{"compound": "Sr(VO)2(PO4)2·4H2O", "space_group": "Cc, No. 9", "method": "DFT-HSE06", "theoretical least direct gap [eV]": 3.98}
{"compound": "Ba2Ca3Al3Ge4", "space_group": "P-62m, No. 189", "method": "DFT-r2SCAN", "mean Bader basin volume (Ba) [Å³]": 30.2, "mean Bader basin volume (Ca) [Å³]": 16.0, "mean Bader basin volume (Al) [Å³]": 18.9, "mean Bader basin volume (Ge) [Å³]": 41.4}
{"compound": "CaCuAl2", "space_group": "Cmcm", "method": "DFT-r2SCAN", "theoretical band gap [eV]": 0.00}
{"compound": "Na2CaBiH", "space_group": "P4/mmm, No. 123", "method": "DFT-r2SCAN", "energy of formation [eV per atom]": -0.64}
{"compound": "TiCrB4", "space_group": "Immm, No. 71", "method": "DFT-r2SCAN", "absorption of a small sphere in water (400 to 700 nm) [μm²/μm³]": 16, "absorption of a small sphere in water (700 to 1350 nm) [μm²/μm³]": 4.2}
{"compound": "V2MoCo9", "space_group": "R3m, No. 160", "method": "DFT-r2SCAN", "states at the Fermi level per eV per atom of its element (V 3d)": 0.21, "states at the Fermi level per eV per atom of its element (Mo 4d)": 0.21, "states at the Fermi level per eV per atom of its element (Co 3d)": 0.71}
{"compound": "Li7Cu2N3", "space_group": "R-3m, No. 166", "method": "DFT-r2SCAN", "elastic constant (C11) [GPa]": 123, "elastic constant (C12) [GPa]": 28.3, "elastic constant (C13) [GPa]": 22.8, "elastic constant (C33) [GPa]": 292, "elastic constant (C44) [GPa]": 26.2, "elastic constant (C14) [GPa]": -0.2}
{"compound": "ScZrZn2", "space_group": "P4/mmm, No. 123", "method": "DFT-r2SCAN", "interband ε2 (3 eV)": 14, "interband ε2 (5 eV)": 6.1}
{"compound": "Li3NbS4", "space_group": "I-43m, No. 217", "method": "DFT-r2SCAN", "theoretical least direct gap [eV]": 1.73}
{"compound": "Ni2PdF6", "space_group": "P-31m, No. 162", "method": "r2SCAN+U", "elastic constant (C11) [GPa]": 167, "elastic constant (C12) [GPa]": 94.5, "elastic constant (C13) [GPa]": 87.3, "elastic constant (C33) [GPa]": 109, "elastic constant (C44) [GPa]": 53.0, "elastic constant (C15) [GPa]": -9.1}
{"compound": "La3MnAl3Ge2", "space_group": "P-62m, No. 189", "method": "DFT-r2SCAN", "volume [Å³ per atom]": 22.8}
{"compound": "BiIrCl6", "space_group": "C2, No. 5", "method": "r2SCAN+rVV10 shifted to the HSE06 gap", "onset of direct absorption at 1 per μm [eV]": 3.20, "theoretical onset above band gap [eV]": 0.26, "onset of direct absorption at 10 per μm [eV]": 4.60, "direct absorption at 589 nm [per μm]": 0.00, "efficiency of an ideal solar cell 0.5 μm thick by direct absorption [%]": 2.7}
{"compound": "LaNiPtZn", "space_group": "R3m, No. 160", "method": "DFT-r2SCAN", "permittivity at 633 nm (ε1)": -5.7, "permittivity at 633 nm (ε2)": 20}
{"compound": "RbCoCr2O8", "space_group": "P-1", "method": "r2SCAN+U", "electron density of states mass [m_e]": 7.6, "effective density of conduction states at 300 K [per cm³]": 5.2e+20, "distance to the next conduction band [eV]": 0.32, "hole mass [m_e]": 4.9, "hole density of states mass [m_e]": 12, "effective density of valence states at 300 K [per cm³]": 1e+21}
{"compound": "Ag2CuCoO4", "space_group": "P2/m", "method": "r2SCAN+U", "elastic constant (C44) [GPa]": 15.4, "elastic constant (C55) [GPa]": 15.6, "elastic constant (C66) [GPa]": 85.0, "elastic constant (C15) [GPa]": 0.9, "elastic constant (C25) [GPa]": -0.5, "elastic constant (C35) [GPa]": 0.0}
{"compound": "Sc2ZrCo2", "space_group": "C2/c, No. 15", "method": "DFT-r2SCAN", "net moment [μB per atom]": 0.00}
{"compound": "La5Zn2Sn5", "space_group": "C2/m, No. 12", "method": "DFT-r2SCAN", "states at the Fermi level per eV per atom of its element (La 5d)": 0.82, "states at the Fermi level per eV per atom of its element (La 4f)": 0.065, "states at the Fermi level per eV per atom of its element (Zn 3d)": 0.008, "states at the Fermi level per eV per atom of its element (Sn 5s)": 0.008, "states at the Fermi level per eV per atom of its element (Sn 5p)": 0.21}
{"compound": "Sc(O2)(PO4)", "space_group": "P2_1/c, No. 14", "method": "DFT-r2SCAN", "energy above hull [meV/atom]": 119, "cohesive energy [eV/atom]": 5.32, "density [g/cm³]": 2.11}
{"compound": "La8ZnGa2", "space_group": "C2/m", "method": "DFT-r2SCAN", "states at the Fermi level [per eV per atom]": 0.95}
{"compound": "Nb6Mo5Ga", "space_group": "Immm, No. 71", "method": "DFT-r2SCAN", "shear modulus [GPa]": 78.9, "Young's modulus [GPa]": 211, "Poisson ratio": 0.33, "density [g/cm³]": 9.18, "hydrostatic bulk modulus [GPa]": 212, "universal anisotropy index": 0.11}
{"compound": "C7H8N4", "space_group": "P2_12_12, No. 18", "method": "DFT-r2SCAN", "r2SCAN gap without the coupling [eV]": 4.66}
{"compound": "Hf4C2As", "space_group": "Cmcm, No. 63", "method": "DFT-r2SCAN", "resistivity times mean free path along worst axis [×10⁻¹⁶ Ω m²]": 49.5}
{"compound": "Ba2HOI", "space_group": "C2/m, No. 12", "method": "r2SCAN+rVV10", "nearest neighbours (Ba–O) [Å]": 2.52, "nearest neighbours (Ba–H) [Å]": 2.57, "nearest neighbours (Ba–I) [Å]": 3.65}
{"compound": "GdEr4Al15", "space_group": "R-3m", "method": "DFT-r2SCAN", "mean Bader basin volume (Gd) [Å³]": 18.3, "mean Bader basin volume (Er) [Å³]": 16.4, "mean Bader basin volume (Al) [Å³]": 19.5}
{"compound": "RbLiLa2O4", "space_group": "Cmcm", "method": "DFT-r2SCAN", "r2SCAN gap without the coupling [eV]": 3.72}
{"compound": "PtAgBi6", "space_group": "R-3", "method": "r2SCAN+rVV10", "interband ε2 (3 eV)": 13, "interband ε2 (5 eV)": 4.8}
{"compound": "La2NiPt4Sb3", "space_group": "P-4m2, No. 115", "method": "DFT-r2SCAN", "states at the Fermi level [per eV per atom]": 0.49}
{"compound": "Ga2SiF6", "space_group": "Pnnm, No. 58", "method": "DFT-r2SCAN", "electron mass (along c) [m_e]": 0.84, "electron mass (along a) [m_e]": 0.96, "electron mass (along b) [m_e]": 1.1}
{"compound": "Sc5Fe2In4", "space_group": "Pbam, No. 55", "method": "DFT-r2SCAN", "net moment [μB per atom]": 0.00}
{"compound": "BaAg2In", "space_group": "P6_3/mmc, No. 194", "method": "DFT-r2SCAN", "theoretical band gap [eV]": 0.00}
{"compound": "Zn2VIO7", "space_group": "Pc, No. 7", "method": "DFT-r2SCAN", "electron mass (at 11° from [101]) [m_e]": 2.2, "electron mass (along b) [m_e]": 2.9, "electron mass (at 9° from [10−1]) [m_e]": 3.1}
{"compound": "Sr4Zn3Si5", "space_group": "P-6m2, No. 187", "method": "DFT-r2SCAN", "volume [Å³ per atom]": 23.6}